Calculated properties

Task: estimate the PBEsol result for the (110) surface plane of Sc5Pd4Al in P4/mmm (7.0 Å film).
Answer: work function 3.76 eV

Task: estimate the PBEsol result for the (001) surface plane of Ti4MnSe8 in F-43m (10.4 Å film).
Answer: work function 5.03 eV

Q: What does PBEsol give for ordered In0.5Ga0.5Bi in C2/m (remark: without LO-TO splitting)?
A: The highest zone-center phonon frequency is 165 cm-1.

Q: What does vdW-DF give for CaRuAsF in P4/nmm (remark: doubtful: it includes the strain energy of another functional's geometry)?
A: The formation energy is -1.93 eV/atom.